Q: What does ωB97M-V/SMD//B3LYP-D4 give for the first intermediate in the aqueous cleavage of the Ga-O bond of Ga(OH)F(H2O)-OGa(OH)2(H2O) (a cluster model of Ga2O3) by HF2⁻ (3 further explicit waters, etchant at 1 mol/L, a path on which the metal first binds the new group; at this point: with the bond whole and a new group other than water on the metal)?
A: The Ga-O Wiberg bond order (bond to the leaving group) is 0.40, the intrinsic atomic orbital charge on the central Ga is 1.36 e and the intrinsic atomic orbital charge on the leaving O is -0.83 e.

Q: What does ωB97M-V//ωB97X-D3(BJ) give for gaseous Si(nPr)Cl (name: chloro(propyl)silicon)?
A: The change in the cation's energy on relaxing from the neutral's geometry is -0.45 eV and the change in the anion's energy on relaxing from the neutral's geometry is -0.26 eV.

Task: estimate the r²SCAN+rVV10 result for the antipolar Pbca phase of ZrO2 with 6.25% of the cations replaced by Gd, another 3.12% by Ge and 1.56% of the O atoms removed for charge compensation (unstressed, disorder represented by a single Zr29Gd2GeO63 quasirandom cell).
Answer: mean Bader charge of Gd 2.21 e, mean Bader charge of Zr 2.68 e, mean Bader charge of Ge 2.52 e and mean Bader charge of O -1.34 e

Task: estimate the r²SCAN+rVV10 result for the band of the O-H stretch of weakly hydrogen-bonded OH bonded to Hf (the higher in wavenumber of 2 such; one mode per cell) at the reacting site after the step O-H* + HfI4 → O-HfI3* + HI on hydroxylated monoclinic HfO2(-111) with terminal and bridging OH densities of 2.3 and 2.3 nm⁻² respectively (cell area 1.3 nm²) (remark: such values missed their lab check in r2SCAN+rVV10; the product may have lower forms; rough for a hydrogen-bonded group).
Answer: anharmonic wavenumber (Morse estimate) 3561 cm-1

Task: estimate the rev-vdW-DF2 result for the band of the O-H stretch of weakly hydrogen-bonded OH bonded to two Al (one mode per cell) at the reacting site before the step O-HfCl3* + H2O → O-HfCl2(OH)* + HCl (earlier: HfCl4 binds at O-H and loses Cl as HCl) on hydroxylated α-Al2O3(0001) surface with 15.3 bridging OH groups per nm² (cell area 1.4 nm²) (remark: such values missed their lab check in r2SCAN+rVV10).
Answer: harmonic wavenumber 3587 cm-1

Task: estimate the HSE06-D3//r²SCAN+rVV10 result for AlMe2Cl adsorbed on fluorinated bixbyite Y2O3(111), with 9.3 F per nm² (coverage 0.52 per nm², intact) (remark: not checked against measurements; one of several forms of this termination).
Answer: adsorption energy (against half a free [AlMe2Cl]2 molecule) -2.07 eV

Q: What does r²SCAN with HSE06 band edges give for interstitial Mn in rutile TiO2 in P42/mnm (remark: a lower state may be missing; such peaks were too low in GaN)?
A: The emission peak if radiative (hole capture at charge +3) is 1.11 eV.

Q: What does a mean-field microkinetic model on r²SCAN+rVV10//rev-vdW-DF2 (worse than guessing on published processes) give for thermal ALD of rhodium on (111)-oriented rhodium by sequential exposure to Rh(C2H4)2(acetylacetonate) and NH3 (doses: 10 Pa for 2 s then 100 Pa for 10 s, with 5 s purges, acac: acetylacetonate) (remark: this model missed its lab check; the model has no sink for the precursor's carbon, so any that stays limits growth; saturation is unsure, as dense layers rebuild the surface; the slab's lower magnetic state isn't used; self-limited growth, with solid C favoured)?
A: The net Rh growth per cycle (300 °C) is 0.31 atoms/nm².

Q: What does transition-state theory on r²SCAN+rVV10 give for tetrakis(ethylmethylamido)hafnium adsorbed on a full inhibitor layer of butanal (bound by butanal → C4H7O* + ½ H2; 3.8 per nm²) on bare Ru(0001) (1.57 nm² cell) (remark: not checked against measurements; with estimated vibrations)?
A: The log10 of the rate constant of molecular desorption in s⁻¹ (150 °C) is 11.7.

Q: What does r²SCAN give for monoclinic (P21/c) Hf0.5Zr0.5O2 with Ti on 37.5% of the cation sites (stress-free, one quasi-random Ti12Hf10Zr10O64 cell)?
A: The mean static permittivity (at fixed strain) is 25.9, the lowest principal static permittivity (at fixed strain) is 18.1, the middle principal static permittivity (at fixed strain) is 25.0 and the highest principal static permittivity (at fixed strain) is 34.6.

Q: What does a mean-field microkinetic model on RPBE//rev-vdW-DF2 (worse than guessing on published processes) give for Mo-on-Mo(110) thermal ALD (precursor: (C5H5)Mo(CO)2NO, first reactant gas: CH3CH2I, second reactant gas: H2) (doses: 10 Pa for 2 s then 100 Pa for 10 s then 100 Pa for 10 s, with 5 s purges) (remark: this model missed its lab check; the model has no sink for the precursor's carbon, so any that stays limits growth; no growth of Mo, with solid C favoured; that may be false, as this functional puts deposition too far uphill)?
A: The net Mo growth per cycle (100 °C) is 0.00 atoms/nm² and the net Mo growth per cycle (200 °C) is 0.00 atoms/nm².

Task: estimate the rev-vdW-DF2 + harmonic transition-state theory result for hydrogen ingress at the (110) face of tungsten (from the most stable adsorbed state of H to its most stable absorbed state at depth ≤ 2.15 Å, at 1.8 atoms/nm², tunneling ignored).
Answer: log10 of the rate constant in s⁻¹ (200 °C) -6.4, log10 of the rate constant in s⁻¹ (300 °C) -3.0 and log10 of the rate constant in s⁻¹ (400 °C) -0.6